Within r2SCAN ΔSCF, an In atom (with a share of the trapped electrons; neighbours O at 2.11, 2.12 and 2.21 Å; nearest metal Zn at 2.64 Å; 1.87 Å from the defect) at an O vacancy (charge 0; the missing O was bonded to 2 In and 1 Zn; nearest metals Zn at 1.6 Å, In at 1.9 Å, In at 2.5 Å, Ga at 3.0 Å and Ga at 3.5 Å) in a-InGaZnO4 at a low density of 4.75 g/cm³ (remark: not checked against measurements; a learned potential made the glass) is found to have a core-level In 3d binding-energy shift (relative to its element's mean in the defect-free film) of -0.15 eV.